revPBE+D3(BJ) gives BaSr(010) (#65) (16.8 Å thick) (remark: doubtful: it includes the strain energy of another functional's geometry) a surface energy σ of 0.46 J/m^2.

PBE gives CoNiAsSb(11-20) (#156) (7.4 Å thick) (remark: doubtful: it includes the strain energy of another functional's geometry) a surface energy σ of 0.88 J/m^2.

PBEsol gives the (10-10) surface of 2H-CuGaO2 (P63/mmc) (10.2 Å film) (remark: doubtful: it includes the strain energy of another functional's geometry) a surface energy σ of 0.98 J/m^2.

r2SCAN+rVV10 gives the (001) surface of Ti3Sn (Cmcm) (7.0 Å film) (remark: doubtful: it includes the strain energy of another functional's geometry) a surface energy σ of 1.99 J/m^2.

r2SCAN gives PdNiGe2(010) (#26) (6.0 Å thick) (remark: doubtful: it includes the strain energy of another functional's geometry) a surface energy σ of 1.55 J/m^2.

rev-vdW-DF2 gives molybdenum tetraboride(110) (#71) (10.2 Å thick) (remark: doubtful: it includes the strain energy of another functional's geometry) a surface energy σ of 2.31 J/m^2.

WC gives Mn2BiAs(11-20) (#187) (7.6 Å thick) (remark: doubtful: it includes the strain energy of another functional's geometry) a surface energy σ of 1.03 J/m^2.

Measurements on SiO2 (amorphous) find a mean surface energy of 0.26 J/m² (296 K, total surface energy, anhydrous, heat of solution). PBE gives alpha-cristobalite silica(001) (5.3 Å thick) a surface energy σ of 1.89 J/m^2.

PET-OMat-S (machine-learned potential) predicts that CsCuCl2Br(100) (#63) (14.5 Å thick) has a surface energy σ of 0.11 J/m^2.

Experimentally, Ti (phase not stated) has a mean surface energy of 1.69 J/m² (solid-vapor, at the melting point). r2SCAN predicts that face-centered cubic titanium(110) (18.6 Å thick) (remark: doubtful: it includes the strain energy of another functional's geometry) has a surface energy σ of 1.99 J/m^2.

Experiment gives TiO2 (rutile, P42/mnm) a mean surface energy of 2.2 J/m² (calorimetry). Buckingham (force field) predicts that titanium dioxide(001) (#62) (4.5 Å thick) has a surface energy σ of 0.73 J/m^2.

LDA predicts that MnP-type platinum silicide(010) (7.2 Å thick) has a surface energy σ of 1.80 J/m^2.

PET-OMat-S (machine-learned potential) gives the (010) surface of WSiGe (Pmmn) (12.0 Å film) a surface energy σ of 1.64 J/m^2.

MEAM (force field) gives the (001) surface of AlN (Fm-3m) (8.1 Å film) a surface energy σ of 1.58 J/m^2.

PBE predicts that the (110) surface of KTlI2 (P4/mmm) (9.2 Å film) has a surface energy σ of 0.10 J/m^2.

LDA gives NaIn(110) (#221) (8.0 Å thick) (remark: doubtful: it includes the strain energy of another functional's geometry) a surface energy σ of 0.52 J/m^2.